Calculated properties

compound; space group; system; method; remark; γ_surf [J m-2]
Nb3WMo2; Imma; (001) surface, 20.3 Å film; PET-OMAD-S (machine-learned potential); -; 2.79
(100) Ti2Pt2Pd surface; P4/mbm, No. 127; film 14.6 angstroms in thickness; DFT-HSE06; doubtful: it includes the strain energy of another functional's geometry; 2.20
(100) TiMo6 surface; Fmmm, No. 69; film 7.8 angstroms in thickness; DFT-r2SCAN; -; 3.28
HfWN; P3m1; (11-20) surface, 4.7 Å film; PET-OMat-S (machine-learned potential); -; 2.15
(110) Co4Pd3 surface; Immm, No. 71; film 10.5 angstroms in thickness; DFT-PBEsol; -; 1.90
Au3In2Bi; Cmcm; (010) surface, 11.5 Å film; DFT-HSE06; doubtful: it includes the strain energy of another functional's geometry; 0.64
(110) RbCdGeAs2 surface; P-1, No. 2; film 12.5 angstroms in thickness; DFT-PBEsol; -; 0.30
(010) K5H3F2 surface; C2/m, No. 12; film 7.7 angstroms in thickness; PBEsol+D3; -; 0.49